tantalum adatom on iron (100) by RPBE → distance to the nearest Fe atom (at its lowest site) 2.43 Å, height above the clean surface's outermost atom (at its lowest site) 1.41 Å, Bader charge (at its lowest site) 0.33 e, magnitude of its Hirshfeld spin moment (at its lowest site) 1.22 μB